{"formula": "Bi15TlO8F32", "sg": "P1, triclinic", "xc": "G0W0@r2SCAN (with r2SCAN's spin-orbit coupling added)", "theoretical least direct gap by G0W0 with spin-orbit coupling [eV]": 4.76, "theoretical excess of the least direct gap over the band gap by G0W0 with spin-orbit coupling [eV]": 0.00}
{"formula": "In2AgZr5", "sg": "I4/mcm, tetragonal", "case": "(411)-oriented surface", "xc": "r2SCAN meta-GGA", "work function [eV]": 3.87}
{"formula": "Zr3HgC2Sb2", "sg": "R-3m", "xc": "r2SCAN meta-GGA", "formation energy [eV/atom]": -0.70}
{"formula": "PbB2O4", "sg": "Pccn", "case": "(100) surface", "xc": "r2SCAN meta-GGA", "surface energy [J/m2]": 0.23}
{"formula": "TlAgMgCdSe4", "sg": "I-4", "case": "no spin", "xc": "r2SCAN meta-GGA", "formation energy [eV/atom]": -0.67}
{"formula": "SiAs2O5", "sg": "P21", "case": "(001) surface", "xc": "r2SCAN meta-GGA", "surface energy [J/m2]": 0.04}
{"formula": "Pt4Ga3Ge4", "sg": "R-3m", "xc": "r2SCAN meta-GGA", "volume [Å³/atom]": 17.4}
{"formula": "GeSiS4", "sg": "I-4", "case": "interstitial H", "xc": "the study of a defect (r2SCAN, against HSE06's band edges, with one trapped carrier's self-interaction removed)", "defect's formation energy in mid-gap, under the growth that favours it [eV]": 1.29}
{"formula": "ordered Sr0.5Ca0.5Te0.5Se0.5", "sg": "Pmmn, orthorhombic", "xc": "r2SCAN+rVV10", "formation energy [eV/atom]": -2.15}
{"formula": "SnH6C2P2O6", "sg": "P63", "xc": "optB86b-vdW", "barrier to sliding [meV/Å²]": 0.50, "barrier to sliding, at the harder gap if there are two [meV/Å²]": 0.50}
{"formula": "BiTiZr", "sg": "I4/mmm, tetragonal", "xc": "r2SCAN+rVV10", "net magnetic moment [μB/atom]": 0.00}
{"formula": "chalcopyrite BeSiN2", "xc": "r2SCAN meta-GGA", "density [g/cm³]": 3.24, "energy above competing phases [meV/atom]": -143, "cohesive energy [eV/atom]": 5.90, "experiment": "BeSiN2 (wurtzite, P63mc): density = 3.24 g/cm³ (X-ray density)"}
{"formula": "Ru2CsSb2", "sg": "I4/mmm, tetragonal", "xc": "r2SCAN meta-GGA", "volume [Å³/atom]": 28.4}
{"formula": "Hf2Sc6CuN9", "sg": "R-3m, rhombohedral", "case": "(0001)-oriented surface", "xc": "r2SCAN meta-GGA", "ionization energy [eV]": 4.63}
{"formula": "NiAlO5As", "sg": "Pnma, orthorhombic", "xc": "r2SCAN+U", "density [g/cm³]": 4.64, "energy above competing phases [meV/atom]": 26}
{"formula": "VO(AsO4)", "sg": "Cc", "case": "(010) surface", "xc": "r2SCAN+rVV10", "surface energy [J/m2]": 0.98}